Computed values

With r2SCAN+rVV10//rev-vdW-DF2, we obtain for RuO(OH)* + H* -> RuO* + H₂O* on Ru (10-11) (remark: the same calculation in rev-vdW-DF2 missed its lab check; the saddle is only one stage's, and another may be higher; DFT didn't follow the whole path) a transition-state energy relative to the separately adsorbed reactants of 1.36 eV. Calculations on the unimolecular decomposition C₂F₅COF⁻ → CF₃ + CF₂CFO⁻ in vacuum (parent molecule: pentafluoropropionyl fluoride) with ωB97M-V//ωB97X-D3(BJ) (remark: not checked against measurements) yield a reaction energy for dissociation at 0 K of 2.24 eV. Calculations on the reaction PO* → O* + P* on Rh(111) with RPBE//rev-vdW-DF2 yield an activation energy from the adsorbed reactant of 1.62 eV. Calculations on Mo_Si in RhSi(011) (MnP type, Si termination, depth 1.4 Å) (unit cell with b < a < c) with r2SCAN+rVV10 on rescaled rev-vdW-DF2 geometries (remark: the same calculation in rev-vdW-DF2 missed its lab check on pure metals; a whole plane shifted sideways, so it may depend on the slab's size) yield a substitution energy of Mo for Si relative to bulk Mo and bulk Si of 3.36 eV. Calculations on the complex formed by a silicon-site vacancy and hydrogen in an interstitial position (V_Si–Hᵢ) in α-quartz SiO₂ (space group #154) (charge -2, spin 1/2, about C1 symmetry, nucleus: O with 1 Si at 1.64 Å, with the most spin) with r2SCAN on HSE06 geometries (remark: in a test radical the isotropic part was over 25% off the all-electron value) yield an isotropic hyperfine parameter a for ¹⁷O of -98.2 MHz and an anisotropic part b of the ¹⁷O hyperfine interaction (A∥ = a_iso + 2b) of -132 MHz. Calculations on the reaction BH3(g) → BH2* + H* (dissociative adsorption; BH2 goes to the Sb atom and H to the Si atom) at the two atoms of one dimer (bare Si and bare Sb) on clean Si(001)-(2×1) surface (A = 2.36 nm² per surface cell) with RPBE//r2SCAN+rVV10 (remark: r2SCAN+rVV10 missed its lab check on barriers; a higher saddle may lie on the way; other bonds change too) yield a barrier for the reverse reaction of 0.77 eV. Calculations on the gas-phase dissociation SiF(NH2)⁺ → Si(NH2)⁺ + F with ωB97M-V//ωB97X-D3(BJ) (remark: not checked against measurements) yield a reaction energy for dissociation at 0 K of 3.65 eV. With rev-vdW-DF2, we obtain for the NH₃* + Cl* reaction yielding NH₂* + HCl* on the Si-terminated (021) face of TiSi₂ in the C49 structure (axis convention a < c < b) (remark: not checked against measurements) a ΔE_rxn (species adsorbed separately) of 0.62 eV. With HSE06 on r2SCAN+rVV10 geometries, we obtain for polar orthorhombic (Pca21) HfO2 with C on 6.25% of the cation sites (stress-free, one quasi-random Hf30C2O64 cell) (remark: not checked against measurements) a theoretical electronic band gap (counting any defect levels) of 5.61 eV. Calculations on the complex formed by aluminum incorporated on the silicon sublattice and carbon incorporated on the silicon sublattice (AlSi–CSi) in β-Si₃N₄ (q = -1) with r2SCAN meta-GGA (remark: such values missed their lab check) yield a N 1s initial-state CLS (binding-energy scale, perfect-crystal reference) of one atom at a distance of 0.8 Å from the defect centre of -0.59 eV, a N 1s initial-state CLS (binding-energy scale, perfect-crystal reference) of one atom at a distance of 1.8 Å from the defect centre of 0.17 eV, a N 1s ΔBE (initial state, defective minus perfect crystal, 2-atom average at 2.5 Å from the defect center) of -1.46 eV, a Si 2p initial-state CLS (binding-energy scale, perfect-crystal reference) of one atom at a distance of 2.5 Å from the defect centre of -0.51 eV, a N 1s ΔBE (initial state, defective minus perfect crystal, 2-atom average at 2.6 Å from the defect center) of 0.16 eV and a N 1s initial-state CLS (binding-energy scale, perfect-crystal reference) of one atom at a distance of 3.1 Å from the defect centre of -1.25 eV. With HSE06 on r2SCAN geometries, we obtain for an O atom (bonded to 2 In and 1 Zn; 3.79 Å from the defect) at an O vacancy holding one H (charge -1; as H on metal; the missing O was bonded to 2 Ga and 2 Zn; nearest metals Zn at 1.3 Å, Zn at 1.6 Å, Ga at 2.3 Å, In at 2.8 Å and Ga at 3.2 Å) in a-InGaZnO₄ cooled at a rate of 3 × 10¹² K/s (remark: such values missed their lab check; a learned potential made the glass; it may ionize in a larger cell; metals trap two of the electrons, and in HSE06 such forms are almost never as stable as charge +1) a ¹⁷O QCC (C_Q) of 5.04 MHz. Calculations on the reaction N-H* + N-TiCl3* → (N)2TiCl2* + HCl (later ligand exchange; following N-H* + TiCl4 → N-TiCl3* + HCl; the grafted Ti is bonded to one N and two NH of the surface) on TiN(111), with a full layer of NH in the places of the next N (A = 0.93 nm² per surface cell) with RPBE//r2SCAN+rVV10 (remark: r2SCAN+rVV10 missed its lab check on barriers) yield an activation barrier from an intermediate of 0.48 eV, a barrier for the back reaction out of an intermediate of 0.25 eV and a max(Ej − Ei) over all states i and later states j of the reaction path, including the desorbed state of 0.48 eV. With transition-state theory on rev-vdW-DF2//r2SCAN+rVV10, we obtain for the reaction Mo(NMe2)4 → Mo(NMe2)3* + NMe2* (Mo(NMe2)4 = tetrakis(dimethylamido)molybdenum) at a full inhibitor layer of bis(dimethylamino)dimethylsilane (bound by SiMe2(NMe2)2 → SiC4H12N* + C2H6N*; 1.3 per nm²) on bare W(110) surface (cell footprint 1.48 nm², gas pressure set to 10 Pa) (remark: not checked against measurements; the inhibitors move aside, over an unknown barrier; with estimated vibrations) a log10 of the rate constant from the adsorbed state in s⁻¹ at 250 °C of -15.0. Calculations on RP-phase Ba₂HfO₄ ((001)-oriented film under 0% biaxial strain, space group I4/mmm, axes of the ideal Ruddlesden-Popper cell with a ≤ b) with PBEsol on r2SCAN+rVV10 geometries (remark: this method missed its lab check) yield an optical dielectric constant ε_opt (E ∥ a) of 4.40, a high-frequency dielectric constant along b of 4.40 and a c-axis electronic dielectric constant of 4.52. With PBE0-D3(BJ)//ωB97X-D3(BJ), we obtain for the gas-phase dissociative electron attachment e⁻ + InH2(NHtBu) → InH2⁻ + NHtBu (remark: not checked against measurements) a 0 K thermochemical threshold energy of 1.57 eV. Calculations on Cᵢ diffusion in Co1 Si1 (space group #198) (at the top of the highest barrier on the 3D diffusion pathway, 2 Co and 2 Si neighboring C) with r2SCAN meta-GGA yield a Bader charge on C of -1.54 e and a V_Bader(C) of 9.3 Å3. With PBE0-D3(BJ) on r2SCAN+rVV10 geometries, we obtain for one H2O molecule in amorphous Si₄₂C₁₀O₆₄ cell representing H-free SiOC with 9 at.% C (passing through a ring of 7 Si and 7 O at one periodic cell's bottleneck, centred 2.28 Å from the nearest atom of the undisturbed structure, closest contact 1.88 Å between H of the gas and O of the glass) (remark: not checked against measurements; the glass is a bond-switching model; for the intact gas, which may also react with the glass) an energy barrier for permeation from the gas phase to the highest saddle point on the most favourable path through the glass of 0.19 eV and an ETS − E_min for diffusion (TS: highest point of the easiest path through the glass, min: lowest-energy site) of 1.00 eV. Calculations on a surface O atom (bonded to H and Si, and to Ta of the adsorbate; donating an H bond to O; 0.1 Å below the adsorbate-free surface's top heavy atom) beside intact adsorbed TaCl5 on Si(100)-(2×1) slab with one OH at the same end of every dimer in a row and one H at the opposite end (adsorption density 0.85 nm⁻²) with r2SCAN+rVV10 yield an O–H bond length of 1.00 Å, an O–Si bond length of 1.74 Å, a length of the O-Ta bond to the adsorbed species of 2.16 Å and a H···O distance of the donated hydrogen bond of 1.73 Å. With RPBE, we obtain for the Σ3 (77-8)/(-1-14)[1-10] asymmetric tilt grain boundary in bcc Mo (remark: not checked against measurements) a separation energy of 4.87 J/m2. Calculations on gaseous CHF2 (name: difluoromethyl radical) with binary-encounter-Bethe (BEB) theory on Hartree-Fock orbitals with an ωB97M-V threshold (remark: not checked against measurements) yield a kiz (Maxwellian, Te = 2 eV) of 4.2e-17 m³/s, a kiz (Maxwellian, Te = 3 eV) of 3.4e-16 m³/s, a kiz (Maxwellian, Te = 5 eV) of 2.5e-15 m³/s and a kiz (Maxwellian, Te = 10 eV) of 1.7e-14 m³/s. Calculations on a metal with a share of the trapped electrons at interstitial H (charge -1; with two electrons trapped on metals) in amorphous Ga-Zn oxide (Ga:Zn = 1:5) with LAK ΔSCF on r2SCAN geometries (remark: not checked against measurements; a learned potential made the glass; without the cell's charged background, about 0.2 eV higher per unit of positive charge; some sites may ionize in a larger cell; most sites include a lasting rearrangement of the glass; most sites are probably less stable than at charge +1) yield an average Zn 2p chemical shift at 12 zinc sites from the mean zinc binding energy in the defect-free film of -0.17 eV, a Zn 2p XPS binding-energy shift from the element's average in the defect-free film (lowest of 12 sites occupied by Zn) of -0.90 eV, a highest Zn 2p core-level shift among 12 Zn sites, relative to the mean Zn 2p binding energy of the defect-free film of 0.23 eV, a site-averaged Zn 2p CLS in 2-fold oxygen coordination (3 sites, site BE minus mean Zn BE in the defect-free film) of 0.20 eV and a site-averaged Zn 2p CLS in 3-fold oxygen coordination (9 sites, site BE minus mean Zn BE in the defect-free film) of -0.30 eV. Calculations on CH₃C(CH₂)(CH₃)N on Si-terminated Mo₃Si(110) with r2SCAN+rVV10//rev-vdW-DF2 (remark: the same calculation in rev-vdW-DF2 missed its lab check) yield a reaction energy to form it from the gases CH₄, NH₃ and H₂ of 2.62 eV. With scalar-relativistic PBE0, we obtain for an isolated F⁰–Cr⁰ atom pair (lowest electronic state found, relative to the separated-atom limit) (remark: not checked against measurements) a pair potential V(r) at r = 0.9 Å of 47.91 eV, a pair potential V(r) at r = 1 Å of 28.76 eV, a pair potential V(r) at r = 1.1 Å of 16.40 eV, a pair potential V(r) at r = 1.2 Å of 7.657 eV, a pair potential V(r) at r = 1.3 Å of 2.070 eV and a pair potential V(r) at r = 1.4 Å of -1.332 eV. Calculations on pseudomorphic Co on Ta(110) with r2SCAN+rVV10 (remark: this method missed its lab check on wetting; the reference is hcp Co, though this method puts fcc lower) yield an energy per atom to add ML 1, referenced to strain-free bulk metal (negative if wetting) of 0.03 eV, a layer 2 addition energy per atom, relative to the equilibrium bulk metal of 0.34 eV, a layer 3 addition energy per atom, relative to the equilibrium bulk metal of 0.46 eV and a change in surface free energy from the first ML at 0 K, with the metal chemical potential set to the bulk metal of 0.07 J/m2. With r2SCAN+rVV10//rev-vdW-DF2, we obtain for the dissociation of adsorbed Ni(PF₃)₄ into adsorbed Ni(PF₃)₃ and PF₃ on the Si-terminated NiSi₂(111) surface (remark: the same calculation in rev-vdW-DF2 missed its lab check; only an estimate, as no saddle converged) an activation energy from the adsorbed reactant of 1.50 eV and a transition-state energy relative to the gas-phase reactant of 0.92 eV. With PBE0-D3(BJ)/SMD//B3LYP-D4, we obtain for the aqueous cleavage of the Ge-O bond of GeCl(OH)2-OGeH3 (a cluster model of GeO2) by acid hydrolysis with H3O⁺ (3 further explicit waters, etchant at 1 mol/L, associative path) (remark: this method missed its lab check) a Gibbs free energy of the product complex relative to the separated reactants at 25 °C of 27.7 kJ mol⁻¹. Calculations on a C atom (bonded to 3 C at 1.51 to 1.53 Å; 0.8 Å from the defect's centre; 1.2 Å into the 4H-SiC from the interface at the Si face (0001) of 4H-SiC) at a regular C-C bond (charge +2; 1.2 Å into the 4H-SiC from the interface at the Si face (0001) of 4H-SiC) in a stack of SiO₂/4H-SiC (polar faces, model 4) with HSE06 hybrid DFT (remark: one small model of the interface; a bond of the stack has broken) yield a q_IAO(C) in the ground state of 0.24 e. With harmonic transition-state theory on rev-vdW-DF2, we obtain for cleavage of hydrogen from surface-bound CH₃CH₂CH₂CH₃, with CH₃CH₂CH₂CH₂ and H both staying adsorbed, on tetragonal WSi₂(112) terminated by silicon (remark: this method missed its lab check on barriers) a log10(kf/s⁻¹) at 200 °C of -1.1, a log10(kf/s⁻¹) at 300 °C of 1.1, a log10(kf/s⁻¹) at 400 °C of 2.7, a 300 °C reverse rate constant per site at unit coverages, log10(k/s⁻¹) of -5.7 and a log10 of the fraction of gas-phase collisions with the surface that lead to reaction at 300 °C of -11.1. Calculations on one Ar atom in amorphous phase of Si₂N₂O with transition-state theory on PBE0-D3(BJ) on r2SCAN+rVV10 geometries (remark: not checked against measurements; a learned potential made the glass; uncertain by an order of magnitude or more; a real film may be far more permeable) yield a base-10 logarithm of the dilute-gas permeability P in mol/(m s Pa) at 25 °C, median across 5 cells of -95.5, a base-10 logarithm of the dilute-gas permeability P in mol/(m s Pa) at 200 °C, median across 5 cells of -65.6, a base-10 logarithm of the dilute-gas permeability P in mol/(m s Pa) at 400 °C, median across 5 cells of -50.4 and a base-10 logarithm of the dilute-gas permeability P in mol/(m s Pa) at 900 °C, median across 5 cells of -35.1. With LAK on r2SCAN geometries, we obtain for a Zn atom (bonded to 4 O; 2.74 Å from the defect) at an O vacancy (charge +2; the missing O was bonded to 1 In and 3 Zn; nearest metals Zn at 2.2 Å, Zn at 2.6 Å, In at 2.7 Å, Zn at 2.7 Å and Zn at 3.3 Å) in amorphous In-Ga-Zn oxide (In:Ga:Zn = 3:1:1) (remark: such values missed their lab check; a learned potential made the glass) a ⁶⁷Zn quadrupole coupling C_Q (eQV_zz/h) of 26.0 MHz. Calculations on Ta on Ir's site next to a vacancy of Ir in fcc Ir (space group Fm-3m) (in the lowest form on its migration path) with RPBE (remark: a rival form or path lies close; the same calculation in PBEsol missed its lab check) yield an algebraically smallest eigenvalue of Pij, the elastic dipole tensor (positive if the crystal expands) of -7.6 eV, an intermediate principal elastic dipole component (sign convention: positive = expansive) of -4.2 eV and a P1 (elastic dipole principal values ordered P1 ≥ P2 ≥ P3, positive for dilatation of the crystal) of -3.8 eV. With rev-vdW-DF2, we obtain for the band of the skeletal bend at Mo bonded to Cl and four O (mixed with the Zn-O stretch of OH bonded to Mo and Zn; the lower in wavenumber of 2 such; one mode per cell) at the reacting site after the step O-H* + MoO2Cl2 → O-MoO2Cl* + HCl on hydroxylated wurtzite ZnO(0001) (5.6 bridging OH/nm²) (in-plane cell area of 1.1 nm²) (remark: not checked against measurements; the slab has an unscreened polarization field; the product may have lower forms) an out-of-plane IR intensity per cell of 4.1 km/mol.